Calculations on O1 Zr3 in P6322, #182 with r2SCAN yield a reflectance at 450 nm of 53 %, a reflectance at 550 nm of 54 %, a reflectance at 633 nm of 52 % and a reflectance at 650 nm of 52 %. With r2SCAN, we obtain for Ni2 Si4 Zr3 in C2/m, #12 a reflectance at 450 nm of 46 %, a reflectance at 550 nm of 49 %, a reflectance at 633 nm of 52 % and a reflectance at 650 nm of 51 %.